At the r2SCAN meta-GGA level, Sc2WSi2 in P4/mbm shows a mean Bader charge (Sc) of 1.53 e, a mean Bader charge (W) of -0.48 e and a mean Bader charge (Si) of -1.29 e. At the r²SCAN+rVV10 level, RhLaTe in F4̄3m, cubic shows a mean Bader charge (La) of 1.45 e, a mean Bader charge (Rh) of -0.76 e and a mean Bader charge (Te) of -0.69 e. According to r2SCAN meta-GGA, NiTaP in P2₁/m, monoclinic has a mean Bader charge (Ta) of 1.32 e, a mean Bader charge (Ni) of -0.11 e and a mean Bader charge (P) of -1.21 e. According to r²SCAN+rVV10, C5H4IN2O2Rh in P21/c has a mean Bader charge (Rh) of 0.58 e, a mean Bader charge (C) of 0.61 e, a mean Bader charge (O) of -1.20 e, a mean Bader charge (N) of -0.82 e, a mean Bader charge (H) of 0.21 e and a mean Bader charge (I) of -0.45 e. According to r2SCAN meta-GGA, PrKP₄O₁₂ in C2/c, monoclinic has a mean Bader charge (K) of 0.91 e, a mean Bader charge (Pr) of 2.43 e, a mean Bader charge (P) of 3.88 e and a mean Bader charge (O) of -1.57 e. According to r2SCAN meta-GGA, Pt8In2As in P4/mmm has a mean Bader charge (Pt) of -0.35 e, a mean Bader charge (In) of 1.17 e and a mean Bader charge (As) of 0.44 e. At the r2SCAN meta-GGA level, NiPt8Ga2 in C2/m shows a mean Bader charge (Ni) of 0.51 e, a mean Bader charge (Pt) of -0.31 e and a mean Bader charge (Ga) of 0.98 e. According to r2SCAN meta-GGA, Ca3InAs2N in Immm has a mean Bader charge (Ca) of 1.43 e, a mean Bader charge (In) of 1.02 e, a mean Bader charge (As) of -1.78 e and a mean Bader charge (N) of -1.75 e. According to r2SCAN meta-GGA, PrP₅O₁₄ in P2₁/c, monoclinic has a mean Bader charge (Pr) of 2.47 e, a mean Bader charge (P) of 3.88 e and a mean Bader charge (O) of -1.56 e. According to r2SCAN meta-GGA, malayaite (SnCaSiO₅) has a mean Bader charge (Ca) of 1.65 e, a mean Bader charge (Sn) of 2.65 e, a mean Bader charge (Si) of 3.31 e and a mean Bader charge (O) of -1.52 e. According to r2SCAN meta-GGA, VMnFe4Si2 in R-3m has a mean Bader charge (V) of 1.07 e, a mean Bader charge (Mn) of 0.57 e, a mean Bader charge (Fe) of -0.39 e and a mean Bader charge (Si) of -0.04 e. At the r²SCAN+rVV10 level, (C₄H₄N₂)(C₂I₂F₄) in P1̄, triclinic shows a mean Bader charge (C) of 0.76 e, a mean Bader charge (H) of 0.09 e, a mean Bader charge (N) of -1.28 e, a mean Bader charge (I) of 0.20 e and a mean Bader charge (F) of -0.69 e. At the r2SCAN meta-GGA level, AlAgMg₂ in Cmcm, orthorhombic shows a mean Bader charge (Mg) of 1.50 e, a mean Bader charge (Ag) of -2.59 e and a mean Bader charge (Al) of -0.42 e. At the r2SCAN meta-GGA level, Al₁₈Mn₂Mg₃ in Fd3̄m, cubic shows a mean Bader charge (Mg) of 1.51 e, a mean Bader charge (Mn) of -2.01 e and a mean Bader charge (Al) of -0.03 e. At the r2SCAN meta-GGA level, PdMg₃ in P6₃cm, hexagonal shows a mean Bader charge (Mg) of 1.41 e and a mean Bader charge (Pd) of -4.23 e. According to r²SCAN+rVV10, NdTlSiS₄ in P2₁/m, monoclinic has a mean Bader charge (Tl) of 0.70 e, a mean Bader charge (Nd) of 1.98 e, a mean Bader charge (Si) of 2.70 e and a mean Bader charge (S) of -1.35 e. According to r2SCAN meta-GGA, WLiNa₃O₅ in P1̄, triclinic has a mean Bader charge (Na) of 0.87 e, a mean Bader charge (Li) of 0.90 e, a mean Bader charge (W) of 3.09 e and a mean Bader charge (O) of -1.32 e. At the r²SCAN+rVV10 level, AgB₂F₈ in C2/m, monoclinic shows a mean Bader charge (Ag) of 1.38 e, a mean Bader charge (B) of 2.52 e and a mean Bader charge (F) of -0.80 e. At the r2SCAN meta-GGA level, LaFeAl5 in P4/mmm shows a mean Bader charge (La) of 0.94 e, a mean Bader charge (Fe) of -2.79 e and a mean Bader charge (Al) of 0.37 e. At the r2SCAN meta-GGA level, Zn₂Ag₃Cu₃ in Amm2, orthorhombic shows a mean Bader charge (Cu) of -0.01 e, a mean Bader charge (Ag) of -0.19 e and a mean Bader charge (Zn) of 0.30 e. According to r²SCAN+U, GaFeTeO₆ in P3̄1c, trigonal has a mean Bader charge (Fe) of 2.03 e, a mean Bader charge (Ga) of 2.02 e, a mean Bader charge (Te) of 3.44 e and a mean Bader charge (O) of -1.25 e. According to r²SCAN+rVV10, C₁₄H₃₀N₂O₁₄ in P1̄, triclinic has a mean Bader charge (C) of 0.76 e, a mean Bader charge (H) of 0.30 e, a mean Bader charge (O) of -1.25 e and a mean Bader charge (N) of -1.10 e. According to r2SCAN meta-GGA, Y₂H₂S in P3̄m1, trigonal has a mean Bader charge (Y) of 1.70 e, a mean Bader charge (H) of -0.91 e and a mean Bader charge (S) of -1.56 e. According to r2SCAN meta-GGA, Ga₂Ag₇Sr₃ in R3̄m, rhombohedral has a mean Bader charge (Sr) of 1.33 e, a mean Bader charge (Ag) of -0.56 e and a mean Bader charge (Ga) of -0.02 e. At the r²SCAN+U+rVV10 level, CrFe₂Br₈ in Cm, monoclinic shows a mean Bader charge (Fe) of 1.30 e, a mean Bader charge (Cr) of 1.47 e and a mean Bader charge (Br) of -0.51 e. According to r2SCAN meta-GGA, Sc5PSe5 in C2/m has a mean Bader charge (Sc) of 1.71 e, a mean Bader charge (P) of -1.91 e and a mean Bader charge (Se) of -1.33 e. According to r2SCAN meta-GGA, TcNaRbF₆ in P3̄1c, trigonal has a mean Bader charge (Rb) of 0.94 e, a mean Bader charge (Na) of 0.91 e, a mean Bader charge (Tc) of 2.41 e and a mean Bader charge (F) of -0.71 e. According to r2SCAN meta-GGA, Ag₂MgSr₂ in C2/m, monoclinic has a mean Bader charge (Sr) of 1.27 e, a mean Bader charge (Mg) of 1.05 e and a mean Bader charge (Ag) of -1.79 e. At the r²SCAN+rVV10 level, Nb2TeSe8 in I422 shows a mean Bader charge (Nb) of 1.60 e, a mean Bader charge (Te) of -0.05 e and a mean Bader charge (Se) of -0.40 e. According to r2SCAN meta-GGA, Li2BiPaO6 in R-3 has a mean Bader charge (Li) of 0.90 e, a mean Bader charge (Bi) of 2.64 e, a mean Bader charge (Pa) of 3.02 e and a mean Bader charge (O) of -1.24 e. At the r2SCAN meta-GGA level, RbSr₄B₃O₉ in Ama2, orthorhombic shows a mean Bader charge (Rb) of 0.84 e, a mean Bader charge (Sr) of 1.63 e, a mean Bader charge (B) of 2.38 e and a mean Bader charge (O) of -1.61 e. At the r²SCAN+rVV10 level, MnAgTe₂ in P2₁/m, monoclinic shows a mean Bader charge (Ag) of 0.11 e, a mean Bader charge (Mn) of 0.96 e and a mean Bader charge (Te) of -0.54 e.